Task: estimate the rev-vdW-DF2 result for the band of the O-H stretch of OH bonded to Si (one mode per cell) at the reacting site before the step In-O-H* + HfCl4 → In-O-HfCl3* + HCl (earlier: InMe3 binds at O-H and loses Me as CH4, then H2O replaces the grafted group's Me with OH, releasing CH4 (twice)) on (101)-oriented alpha-cristobalite SiO<sub>2</sub> with 4.9 Q3 Si-OH surface sites per nm² (slab model with a cell area of 1.6 nm²).
Answer: mean bond length ⟨r⟩ of the stretching bonds 0.973 Å